- SbSc3Te [Pnma]: GGA-PBEsol volume 23 Å³ per atom